Task: estimate the r2SCAN+rVV10//rev-vdW-DF2 result for the reaction AlCpCl* → Al(Cp)* + Cl* on Al-terminated NiAl(100) (remark: this method puts whole depositions too far uphill; an adsorbate's ring lies on the surface, and has nearly left its metal).
Answer: energy of reaction with all species adsorbed separately -0.11 eV

Q: What does harmonic transition-state theory on optB88-vdW//rev-vdW-DF2 give for the splitting of SiCl2N(CH3)2* into N(CH3)2* and SiCl2* on the (010) face of NiSi terminated by nickel and silicon (b the shortest axis, c the longest) (remark: the same calculation in rev-vdW-DF2 missed its lab check on barriers)?
A: The log10(k_f/s⁻¹) at 200 °C is 7.4, the log10(k_f/s⁻¹) at 300 °C is 8.3, the log10(k_f/s⁻¹) at 400 °C is 9.0 and the log10 of the reverse rate constant in s⁻¹ at 300 °C, per site at unit coverages is 5.3.

Task: estimate the HSE06 on r2SCAN geometries result for an O atom (bonded to 1 In and 3 Zn at 1.93 to 2.19 Å) in amorphous In-Ga-Zn oxide (In:Ga:Zn = 2:1:3) (defect-free, quenched sample 7) (remark: such values missed their lab check; a learned potential made the glass).
Answer: ¹⁷O quadrupolar coupling constant C_Q -1.99 MHz

Q: What does r2SCAN+rVV10 give for the band of the Si-O stretch of OH bonded to Si (mixed with the motion of the slab's own bonds; 3 modes per cell) at the reacting site after the step O-H* + HfBr4 → O-HfBr3* + HBr on α-cristobalite SiO2(101) with a single-silanol density of 4.9 nm⁻² (1.6 nm² cell) (remark: the product may have lower forms)?
A: The avg. bond length (stretching bonds) is 1.622 angstrom, the longitudinal interatomic force constant (Cartesian IFC) of the bond is 27.5 eV/Å² and the participation of the named motion in the band is 72 %.

Q: What does LC-ωPBE-D3(BJ)/SMD//B3LYP-D4 with no outer waters and a literature proton hydration energy give for the conversion of [Ca(C2H5O7P2)(H2O)6]⁻ into [Ca(C2H4O7P2)(H2O)5]²⁻ + H2O + H⁺ in aqueous solution (ligand, in any protonation state: 1-hydroxyethane-1,1-diphosphonate) (remark: the same calculation in ωB97M-V/SMD missed its lab check; the method's mean absolute error on like measurements is 4.1 log units)?
A: The acid ionization constant (pK_a) at 25 °C is 11.2.

Q: What does LAK on r2SCAN geometries give for an O atom (bonded to 1 In and 2 Ga; 2.99 Å from the defect) at an O vacancy holding one H (charge +1; as H on metal; the missing O was bonded to 1 In and 2 Ga; nearest metals Ga at 1.6 Å, In at 2.5 Å, Ga at 2.8 Å, Ga at 2.8 Å and In at 3.2 Å) in amorphous In-Ga-Zn-O (In:Ga:Zn = 2:3:1) (remark: such values missed their lab check; a learned potential made the glass; includes a lasting rearrangement of the glass)?
A: The ¹⁷O quadrupolar coupling constant C_Q is 4.47 MHz.

Q: What does r2SCAN give for a Ga atom (bonded to 4 O; 2.00 Å from the defect) at an O vacancy holding one H (charge -1; as H on metal; the missing O was bonded to 3 Ga; nearest metals Ga at 2.0 Å, Ga at 2.0 Å, Ga at 2.6 Å, In at 3.2 Å and Ga at 3.3 Å) in amorphous In-Ga oxide (In:Ga = 1:2) (remark: not checked against measurements; a learned potential made the glass; metals trap two of the electrons, and in HSE06 such forms are almost never as stable as charge +1; without the cell's charged background, about 0.2 eV higher per unit of positive charge; with the core hole its sign may differ)?
A: The initial-state chemical shift of the Ga 1s binding energy from its mean in the defect-free film is -0.28 eV and the initial-state contribution to the Ga 1s binding energy shift, referenced to the same atom with no defect present is -0.27 eV.

Task: estimate the r2SCAN result for an In atom (bonded to 4 O; 3.51 Å from the defect) at an O vacancy (charge 0; the missing O was bonded to 1 In and 2 Ga; nearest metals Ga at 1.5 Å, Ga at 1.7 Å, In at 2.3 Å, In at 3.5 Å and In at 3.6 Å) in non-crystalline In-Ga oxide of metal composition In:Ga = 1:1 (remark: not checked against measurements; a learned potential made the glass; with the core hole its sign may differ).
Answer: initial-state chemical shift of the In 1s binding energy from its mean in the defect-free film 0.12 eV and initial-state contribution to the In 1s binding energy shift, referenced to the same atom with no defect present 0.05 eV

Task: estimate the r2SCAN+rVV10 result for polar orthorhombic (Pca21) HfO2 with Sc on 12.5% of the cation sites and compensating vacancies on 3.12% of the O sites ((111) film at 0% biaxial strain, one quasi-random Hf28Sc4O62 cell, uniform polarization reversal through the tetragonal structure) (remark: this method missed its lab check; the tetragonal structure is distorted; real films switch at far lower fields).
Answer: intrinsic coercive field from the maximum slope of the switching path, forward 17.0 MV/cm and backward-switching intrinsic E_c, from the steepest gradient of the energy–polarization path 8.4 MV/cm

Task: estimate the HSE06 result for interstitial H near the interface of amorphous ZrO2 on amorphous Al2O3 (4.2 Å into the amorphous ZrO2 from interface 2, bonded to 1 O at charge +1, bonded to 2 Zr at charge -2) (remark: one site in one model; a metastable level; the H stays a proton, with its electrons on the stack's own atoms; this method missed its lab check; includes rebonding).
Answer: charge transition level above the a-ZrO2 VBM for -1 → 0, at the fixed geometry of the initial charge state 0.10 eV, E_rel (q: -1 → 0, after the vertical transition) 2.45 eV and configuration coordinate displacement ΔQ for the 0/-1 transition 10.5 amu^½ Å

Q: What does HSE06 give for the C-Ti pair (CSi–TiSi) in β-Si3N4 (net spin 0 μB at charge -2 and 1 μB at charge -3, in a metastable form at charge -2) (remark: it has rearranged away from the named sites; such energies were too low in their lab check)?
A: The vertical emission energy for radiative capture of an electron by the defect in charge state -2 is 0.58 eV, the vertical excitation energy from the defect level to the CBM, initial charge state -3 is 1.98 eV, the vertical emission energy for radiative hole capture at charge state -3 is 3.79 eV and the vertical excitation energy from the VBM to the defect level, initial charge state -2 is 5.19 eV.

Task: estimate the r2SCAN+rVV10//rev-vdW-DF2 result for the reaction Ni(acac)2(g) → Ni(s) + 9/2 C(s) + 2 CO2(g) + 7/2 CH4(g) (acac: acetylacetonate) (remark: this method missed its lab check, putting depositions too far uphill).
Answer: reaction energy (electronic) -2.54 eV, free energy change of the reaction at 200 °C, 1 bar of each gas -5.63 eV, free energy change of the reaction at 300 °C, 1 bar of each gas -6.20 eV and free energy change of the reaction at 400 °C, 1 bar of each gas -6.77 eV

Q: What does RPBE on r2SCAN geometries give for Ag at the C position (AgC) in Ta2AlC (P63/mmc) (remark: not checked against measurements)?
A: The dissolution energy of Ag with bulk Ag and diamond as reference states is 8.47 eV.

Task: estimate the r2SCAN result for an O atom (bonded to 2 In and 1 Ga at 1.86 to 2.26 Å) in non-crystalline In-Ga oxide of metal composition In:Ga = 1:5 (defect-free, quenched sample 3) (remark: such values missed their lab check; a learned potential made the glass).
Answer: ¹⁷O quadrupolar coupling constant C_Q 3.95 MHz and η (EFG) 0.79

Q: What does r2SCAN-D4/SMD//B3LYP-D4 give for Si–O bond scission in SiF3-OSi(OH)3, a molecular model of SiO2, via acidic hydrolysis with H3O⁺ in water (no further explicit waters, etchant at 1 mol/L, associative path) (remark: this method missed its lab check; with so few waters the separated reactants lie too high, so the etchant seems too reactive)?
A: The free energy of the pre-reaction complex with respect to the isolated reactants at 25 °C is 2.0 kJ mol⁻¹, the ΔG‡(TS1) vs. separated reactants (Si–O formation + H transfer, 25 °C) is 108.7 kJ mol⁻¹, the Gibbs energy of the addition intermediate at 25 °C measured from the isolated reactants is 68.0 kJ mol⁻¹, the Gibbs free energy of TS2 (Si–O bond cleavage with H transfer) relative to the separated reactants at 25 °C is 69.6 kJ mol⁻¹ and the relative free energy of the product complex (PC) at 25 °C, with the sum of the isolated reactants set to zero is 49.4 kJ mol⁻¹.

Task: estimate the ωB97X-D3(BJ) result for the reactant-side complex (gas-phase protolysis, Nb(CH3O)5 + N2H4 → Nb(NH2NH)(CH3O)4 + CH3OH) (singlet).
Answer: interatomic distance R(Nb-O) for the bond cleaved during the reaction 1.99 angstrom, Nb-O MBO (bond broken on reaction) 0.81, interatomic distance R(H-N) for the bond cleaved during the reaction 1.02 angstrom, H-N MBO (bond broken on reaction) 0.97, r_Nb–N (bond formed during the reaction) 2.41 angstrom and Nb–N Mayer BO (bond made in the reaction) 0.42

Q: What does a mean-field microkinetic model on RPBE//rev-vdW-DF2 (worse than guessing on published processes) give for thermal ALD of Cu on Cu(111) from Cu(hfac)2, then O2, then NH3 (doses: 10 Pa for 2 s then 100 Pa for 10 s then 100 Pa for 10 s, with 5 s purges, hfac: hexafluoroacetylacetonate) (remark: this model missed its lab check; the precursor already loosens a ligand as it lands; the model has no sink for the precursor's carbon, so any that stays limits growth; saturation is unsure, as dense layers rebuild the surface; no growth of Cu; that may be false, as this functional puts deposition too far uphill)?
A: The net per-cycle Cu growth at 300 °C is 0.00 atoms/nm² and the net per-cycle Cu growth at 400 °C is 0.00 atoms/nm².

Task: estimate the harmonic transition-state theory on optB88-vdW//rev-vdW-DF2 result for the reaction SiH3Cl* → SiH2Cl* + H* on Si-terminated Mo3Si(110) precovered with 8.9 Cl per nm² (1.35 nm² cell) (remark: the same calculation in rev-vdW-DF2 missed its lab check on clean surfaces' barriers; the saddle has no imaginary mode on a rigid slab; the layer rearranges into a higher form than its reference, and a lower one may exist; DFT didn't follow the whole path).
Answer: log10(k_f/s⁻¹) at 200 °C -2.5, log10(k_f/s⁻¹) at 300 °C -0.3, log10(k_f/s⁻¹) at 400 °C 1.3, log10 of the reverse rate constant in s⁻¹ at 300 °C, per site at unit coverages 9.6 and base-10 logarithm of the reaction probability per incident gas molecule at 300 °C, if not blocked by the layer -12.8

Task: estimate the HISS result for a Si dangling bond (backed by two Si and one Ge) with added SH near the interface of SiO2 on Si0.5Ge0.5(001) strained to Si (0.8 Å into the Si0.5Ge0.5 from interface 2) (remark: one site in one model; the site was built around H, so may be tight; a lower structure may be missing; its depth differs with its charge; not checked against measurements).
Answer: binding energy of SH at the defect relative to a free SH radical (positive if bound), same charge 0 before and after 2.41 eV, E_b(SH) relative to the isolated SH radical, E_b > 0 if bound, E_F = E_V of Si0.5Ge0.5 2.41 eV, binding energy (positive if bound) relative to a free SH radical, Fermi level at mid-gap of Si0.5Ge0.5 2.41 eV and SH removal energy to a free SH radical with E_F at the Si0.5Ge0.5 conduction-band minimum 2.15 eV

Q: What does optB88-vdW//rev-vdW-DF2 give for an adlayer of OH on Al/Cu-terminated θ-CuAl2(101) (1.41 nm² cell) (remark: not checked against measurements; the surface itself rearranges)?
A: The average formation energy per adsorbate at a coverage of 8.5 nm⁻², relative to gas-phase H2O and H2 is -1.46 eV.

Task: estimate the r2SCAN+rVV10 result for one N atom on free-standing monolayer h-BN with a four-atom hole (one N and its three neighbours) whose 6 rim atoms are replaced by O (remark: r2SCAN+rVV10 missed the one such barrier measured; changing places with one of the sheet's atoms may be far easier).
Answer: transition-state energy for permeation relative to the free atom 0.36 eV, transition-state energy for crossing the sheet vs. ½ N2 5.14 eV and penetration TS energy referenced to an adatom on the defect-free sheet 0.54 eV

Q: What does r2SCAN-D4//ωB97X-D3(BJ) give for the gas-phase dissociative electron attachment e⁻ + YCl2(NHtBu) → YCl(NHtBu) + Cl⁻ (remark: not checked against measurements)?
A: The thermodynamic energy threshold E_thr at 0 K is 1.83 eV.

Task: estimate the HSE06 result for an In dangling bond (backed by two P and one O) with Si in place of the In near the interface of HfO2 on In-terminated InP(001) (1.0 Å into the InP from interface 2, the lower cation-terminated (001) face of InP against HfO2) (remark: one site in one model; a hybrid's energy for a metal is a doubtful reference; not checked against measurements).
Answer: passivation reaction energy (negative if exothermic) exchanging atoms with Si and tetragonal In (Fermi level at mid-gap of InP) -1.10 eV

Task: estimate the r2SCAN+rVV10 result for the reaction As-As + HF → As-F + H-As of one molecule with one As-As bond in amorphous As2Se3 network (at one 2.55 Å bond picked for a low transition state, with the attacked As bonded to 2 Se and 1 As, and the leaving As to 2 Se and 1 As at angles of 101° and 103° to the bond, at the transition state) (remark: a learned potential made the glass; other bonds change too; the highest of 3 saddles).
Answer: magnitude of the imaginary frequency with all other glass atoms fixed 305 cm-1, As(attacked)–As(leaving) distance 2.52 angstrom, interatomic distance from the attacked As center to the F of the reacting molecule 3.83 angstrom, interatomic distance between the reacting molecule's F and the migrating H 1.54 angstrom and r(leaving As···transferred H) 1.57 angstrom

Q: What does LAK ΔSCF on r2SCAN geometries give for an O atom (neighbours Ga at 1.88 Å (which has 5 O), Zn at 1.98 Å (6 O), Ga at 1.99 Å (5 O), Zn at 2.13 Å (5 O)) in non-crystalline Ga-Zn oxide of metal composition Ga:Zn = 2:1 (defect-free, quenched sample 3) (remark: not checked against measurements; a learned potential made the glass)?
A: The O 1s binding energy relative to the average for oxygen in the defect-free film is -0.77 eV.

Q: What does r2SCAN give for an O atom (bonded to 3 Ga; 3.25 Å from the defect) at interstitial H (charge -1; as a hydroxyl; nearest metals Ga at 2.4 Å, Ga at 2.5 Å, Ga at 2.6 Å, Ga at 3.0 Å and In at 3.1 Å) in amorphous In-Ga-Zn-O (In:Ga:Zn = 1:4:1) (remark: such values missed their lab check; a learned potential made the glass; metals trap two of the electrons, and in HSE06 such forms are almost never as stable as charge +1)?
A: The ¹⁷O quadrupolar coupling constant C_Q is 6.60 MHz and the η (EFG) is 0.23.

Q: What does RPBE//rev-vdW-DF2 give for the reaction AlH(Me-amd)* → Al(Me-amd)* + H* on Al/Ru-terminated RuAl(110) (Me-amd: N,N'-dimethylacetamidinate) (remark: the top lies below the separated reactants or products)?
A: The E_TS − E_IS, with the adsorbed reactant as initial state is 0.07 eV.

Task: estimate the HSE06 result for amorphous indium tungsten zinc oxide (In:W:Zn = 3:1:2 in atomic ratio) with interstitial hydrogen (155-atom sample no. 6, Fermi level at the conduction band minimum, against ½H2) (remark: a learned potential made the glass; the activation energy is too high, to judge by measurements on In-Ga-Zn oxides).
Answer: combined formation (lowest) and long-range migration energy, E_f + E_b, in the +1 charge state 0.63 eV

Q: What does PBEsol on HSE06 geometries give for an N vacancy (charge +1; 3.2 Å into the amorphous Si2N2O from the interface; nearest its centre are Si at 1.5 Å, Si at 1.8 Å and O at 2.4 Å) in a stack of Si2N2O/Si(001) (remark: atoms' shifts narrowly missed their lab check; one small model of the interface)?
A: The defect-induced initial-state Si 2p core-level shift for one atom 1.5 Å from the defect center is 0.32 eV, the defect-induced initial-state Si 2p core-level shift for one atom 1.8 Å from the defect center is 0.03 eV, the defect-induced initial-state O 1s binding-energy shift averaged over 2 atoms 2.4 Å from the defect center is 0.38 eV, the defect-induced initial-state N 1s core-level shift for one atom 2.4 Å from the defect center is 0.93 eV, the defect-induced initial-state N 1s core-level shift for one atom 2.7 Å from the defect center is 0.26 eV and the defect-induced initial-state Si 2p core-level shift for one atom 2.8 Å from the defect center is 0.63 eV.

Q: What does r2SCAN give for an In atom (bonded to 6 O; 2.84 Å from the defect) at interstitial H (charge -1; as a hydroxyl; nearest metals Ga at 2.3 Å, Ga at 2.4 Å, In at 2.8 Å, In at 2.8 Å and Zn at 2.9 Å) in amorphous In-Ga-Zn oxide (In:Ga:Zn = 1:1:2) (remark: not checked against measurements; a learned potential made the glass; it may ionize in a larger cell; metals trap two of the electrons, and in HSE06 such forms are almost never as stable as charge +1; includes a lasting rearrangement of the glass; without the cell's charged background, about 0.2 eV higher per unit of positive charge; with the core hole its sign may differ)?
A: The initial-state chemical shift of the In 1s binding energy from its mean in the defect-free film is -0.06 eV and the initial-state contribution to the In 1s binding energy shift, referenced to the same atom with no defect present is 0.02 eV.

Q: What does RPBE at r2SCAN's lattice give for the Al-C pair (Al(C)–C(i)) in cubic diamond (C) (charge -2, Cs symmetry) (remark: the defect has a further local mode, which wasn't calculated)?
A: The shortest C–C bond length at the defect is 1.328 angstrom.

Q: What does HISS give for a-In-Hf-O (In:Hf = 5:1) containing an H_i defect (mean over sites) (remark: a learned potential made the glass; not checked against measurements; only 7 of 18 sites gave a value; in r2SCAN it would probably ionise first at some sites; a larger cell would probably lower r2SCAN's barrier at some sites)?
A: The minimum barrier for a single hop converting M–H to hydroxyl, q = -1 is 1.07 eV.